We ran PBE+D3(BJ) on AuCu3O8 [Amm2] (at 8 GPa) and found that its density of states within about 0.4 eV of the Fermi level is 0.589 states/eV per atom.
When PbBi [C2/m, monoclinic] (uniaxially strained by +0.5% along [100]) is calculated with PET-OMAD-S (machine-learned potential) (remark: doubtful: it relaxed to a cell whose proportions differ from the given one's by over 8%), the volume is 33.0 Å³/atom.
When PbZnS2 [P3m1, trigonal] is calculated with PBE, the density is 5.184 g/cm³, the mean distance to the nearest neighbour is 2.488 Å, the lattice constant a is 3.953 Å, the lattice constant c is 7.971 Å and the mean distance from the Pb site to its 4 nearest neighbours is 2.889 Å.
We ran HSE06@PBE on K2SnGeCl6 [Pm] (-1.5% biaxial strain in the (100) plane) and found that its computed band gap is 3.90 eV.